First-principles data

Formula  Symmetry  Theory  Shear modulus (Hill average) [GPa]  Young's modulus (Hill average) [GPa]  Poisson's ratio (Hill average)  Longitudinal speed of sound in a polycrystal [km/s]  Transverse speed of sound in a polycrystal [km/s]  Elastic Debye temperature [K]
VMoCu14  Imm2  PET-OMat-S (machine-learned potential)  47.21  127.3  0.348  4.831  2.331  337.2